* ordered Cd0.5Zn0.5O (space group P3m1, #156): HSEsol theoretical lowest direct bandgap 1.367 eV
* ordered Cs0.5Rb0.5Cl (space group P4/mmm, #123): GW (G₀W₀@LDA) theoretical lowest direct bandgap 7.423 eV
* GaIn4ScN6 (space group P3m1, #156), +1.5% biaxial strain in the (0001) plane, other dimensions held: LDA theoretical lowest direct bandgap 0.413 eV
* ScSbSeTe2, sheet: GGA-PBE theoretical lowest direct bandgap 0.900 eV
* SnZrHfS6 (space group P3m1, #156), -1% biaxial strain in the (0001) plane: HSE06@PBE theoretical lowest direct bandgap 2.467 eV
* ordered CaTe0.75Se0.25 (space group Pm-3m, #221): revTPSS theoretical lowest direct bandgap 1.621 eV
* 6H-silicon carbide (space group P6_3mc, #186), started as P63mc: GW (G₀W₀@PBEsol) theoretical lowest direct bandgap 4.097 eV; vs experimental value: SiC (cubic, F-43m): smallest direct gap = 6.0 eV (300 K)
* InAl2As3 (space group P3m1): GW (G₀W₀@LDA) theoretical lowest direct bandgap 1.155 eV